{"formula": "Li2Cd5O5", "sg": "C2/m", "case": "(101) surface", "xc": "r2SCAN", "work function φ [eV]": 3.63}
{"formula": "Sc2Ni3Be", "sg": "P63/mmc", "case": "(11-22) surface, no spin", "xc": "r2SCAN", "work function φ [eV]": 3.74}
{"formula": "orthorhombic Nb5Ge4", "sg": "Pnma", "case": "(100) slab", "xc": "PBEsol", "work function φ [eV]": 4.11}
{"formula": "W2O3I4", "sg": "C2/m", "case": "(001) surface", "xc": "r2SCAN+rVV10", "work function φ [eV]": 4.82}
{"formula": "triclinic Ni7PdSi8", "sg": "P-1", "case": "(11-2) slab, ISPIN = 1", "xc": "r2SCAN", "work function φ [eV]": 5.08}
{"formula": "rutile-type IrO2", "case": "(210) slab", "xc": "r2SCAN", "work function φ [eV]": 5.73}
{"formula": "γ-Nb5Si3", "case": "(10-12) slab", "xc": "r2SCAN", "work function φ [eV]": 4.26}
{"formula": "tetragonal Hf3Si2", "sg": "P4/mbm", "case": "(100) slab", "xc": "r2SCAN+rVV10", "work function φ [eV]": 3.83}
{"formula": "orthorhombic MgFeCo", "sg": "Imma", "case": "(013) slab", "xc": "r2SCAN", "work function φ [eV]": 3.92}
{"formula": "cubic Zr3Zn2O", "sg": "P4_132", "case": "(110) slab", "xc": "r2SCAN", "work function φ [eV]": 3.60}
{"formula": "tetragonal RhCu4", "sg": "I4/m", "case": "(231) slab", "xc": "r2SCAN", "work function φ [eV]": 4.76}
{"formula": "hexagonal Hf5Sn3", "sg": "P6_3/mcm", "case": "(11-22) slab", "xc": "r2SCAN+rVV10", "work function φ [eV]": 4.02}
{"formula": "orthorhombic Sc7Al3", "sg": "Immm", "case": "(101) slab", "xc": "r2SCAN", "work function φ [eV]": 3.37}
{"formula": "HoPt4", "sg": "Cmmm", "case": "(131) surface", "xc": "r2SCAN", "work function φ [eV]": 4.50}
{"formula": "BaRh2Si9", "sg": "C2/c", "case": "(010) surface", "xc": "r2SCAN", "work function φ [eV]": 4.42}
{"formula": "SrPtIn4", "sg": "Cmcm", "case": "(021) surface", "xc": "r2SCAN", "work function φ [eV]": 3.27}